Simulation summary

compound & space group & theory & result \\
\hline
N₄TaTi₂W & #156 & MACE-MPA-0 (machine-learned potential) & elastic stiffness coefficient c44 76.62 GPa \\
Mn₅Na₄O₁₂ & #147 & PBE+U & cell volume per atom 10.8 Å³ per atom \\